First-principles data

DFT (r2SCAN) predicts that GaSb (F-43m) with Cd on 1.56% of the Ga sites (2.7×10²⁰ cm⁻³) (periodic array of neutral dopants, at the undoped r2SCAN+rVV10 lattice, no spin-orbit coupling) (remark: not checked against measurements) has an energy of the L valley above the CBM (undoped) of 0.194 eV, a Δ(E_L − E_c) of the L conduction valley on doping of -0.004 eV, a CBM-referenced energy of the pristine host's conduction valley at 0.81 of the Γ→X path of 0.558 eV and a Δ-valley shift with respect to the CB edge due to doping (valley at 0.81 of Γ→X) of -0.004 eV.
DFT (r2SCAN) predicts that the F-43m ZnTe host with iodine incorporated at 1.56% of the tellurium lattice positions (2.8×10²⁰ cm⁻³) (periodic array of neutral dopants, at the undoped r2SCAN+rVV10 lattice, no spin-orbit coupling) (remark: not checked against measurements) has an energy of the L valley above the CBM (undoped) of 0.355 eV and a Δ(E_L − E_c) of the L conduction valley on doping of 0.005 eV.
TASK on r2SCAN geometries gives the F-43m AlSb host with carbon incorporated at 3.12% of the aluminum lattice positions (5.4×10²⁰ cm⁻³) (periodic array of neutral dopants, at the undoped r2SCAN+rVV10 lattice, no spin-orbit coupling) (remark: not checked against measurements) an energy of the L valley above the CBM (undoped) of 0.373 eV, a Δ(E_L − E_c) of the L conduction valley on doping of 0.007 eV, an E_c(Γ) − E_CBM in the undoped host of 0.956 eV and a shift of the Γ-point conduction band valley relative to E_C after doping of -0.094 eV.